- Ca₂BaSb₂ (Cmc2₁): PET-OMat-S (machine-learned potential) ΔE_f -1.03 eV per atom
- MoTiSi₄ (F222): DFT-PBEsol average DOS within approximately ±0.2 eV of the Fermi level 0.363 states/eV per atom